| Crystal | System | Theory | Remark | Migration energy of the Al–vacancy pair on Cu sites along [-101] [eV] | Migration energy of the Al–vacancy pair on Cu sites along [1-21] [eV] | Aluminum interstitial or interstitialcy migration barrier in the [-101] direction [eV] | Aluminum interstitial or interstitialcy migration barrier in the [1-21] direction [eV] |
|---|---|---|---|---|---|---|---|
| aluminum interfacial diffusion at the coincidence-lattice interface of Cu(111) against Ru(0001) | surface cell ratio 13:12, misorientation 16.1°, Ru strain ε1 = -2.7%, ε2 = -2.7% | RPBE | the same calculation in r2SCAN missed its lab check; an idealized interface | 0.71 | 0.71 | 0.36 | 0.36 |